Calculated properties

(100)-oriented FePt4Ni4 surface (I4/mmm, No. 139), slab thickness = 7.8 Å
functional: EAM (force field)
surface energy σ: 2.53 J m-2

(010)-oriented KAuCdS2 surface (P2/c, No. 13), slab thickness = 5.3 Å
functional: HSE06
surface energy σ: 0.47 J m-2

Rb3OI (P63/mmc), (11-20) surface, 7.7 Å film
functional: r²SCAN+D4
surface energy σ: 0.16 J m-2

Co3Ni2Si5 (P4/mmm), (110) surface, 3.9 Å film
functional: LDA
remark: doubtful: it includes the strain energy of another functional's geometry
surface energy σ: 1.27 J m-2

(010)-oriented HfAu5 surface (Cmmm, No. 65), slab thickness = 6.0 Å
functional: HSE06
remark: doubtful: it includes the strain energy of another functional's geometry
surface energy σ: 1.00 J m-2

(001)-oriented HgPb2Br4 surface (C2/m, No. 12), slab thickness = 14.4 Å
functional: SOGGA
remark: doubtful: it includes the strain energy of another functional's geometry
surface energy σ: 0.13 J m-2

(110)-oriented NiCuZnAl surface (P4mm, No. 99), slab thickness = 8.2 Å
functional: HISS
remark: doubtful: it includes the strain energy of another functional's geometry
surface energy σ: 1.54 J m-2

(100)-oriented YbAu3 surface (Pmmn, No. 59), slab thickness = 9.9 Å
functional: BEEF-vdW
remark: doubtful: it includes the strain energy of another functional's geometry
surface energy σ: 0.71 J m-2

(100)-oriented BaAuAl2Ge surface (I4mm, No. 107), slab thickness = 6.6 Å
functional: SOGGA
remark: doubtful: it includes the strain energy of another functional's geometry
surface energy σ: 1.02 J m-2

ScIn2N3 (Immm), (010) surface, 7.0 Å film
functional: PET-OMat-S (machine-learned potential)
surface energy σ: 0.75 J m-2

Mo4Cr5 (I4/mmm), (110) surface, 12.6 Å film
functional: HSEsol
remark: doubtful: it includes the strain energy of another functional's geometry
surface energy σ: 3.34 J m-2

(10-10)-oriented Cd3S2Te surface (P6_3mc, No. 186), slab thickness = 11.1 Å
functional: PET-OMAD-S (machine-learned potential)
surface energy σ: 0.24 J m-2

ScZr2Bi (Cmcm), (001) surface, 6.4 Å film
functional: PET-OMAD-S (machine-learned potential)
surface energy σ: 1.37 J m-2

(100)-oriented WMo2O6 surface (P4_2/mnm, No. 136), slab thickness = 7.4 Å
functional: HSE03
remark: doubtful: it includes the strain energy of another functional's geometry
surface energy σ: 1.39 J m-2

(110)-oriented chalcopyrite CuBSe2 surface (I-42d, No. 122), slab thickness = 5.6 Å
functional: PET-MAD-S 1.6 (machine-learned potential)
surface energy σ: 0.32 J m-2

(110)-oriented LaSc5Zn4 surface (P4/mmm, No. 123), slab thickness = 9.4 Å
functional: HSE06
remark: doubtful: it includes the strain energy of another functional's geometry
surface energy σ: 1.25 J m-2